First-principles data

## monoclinic Al$_{3}$InN$_{2}$PAs (Cm, No. 8)
r2SCAN results
average distance between each In atom and its closest neighbour: 2.200 Å
average distance between each Al atom and its closest neighbour: 2.011 Å

## In3BNP3 (Cm)
r2SCAN results
average distance between each In atom and its closest neighbour: 2.333 Å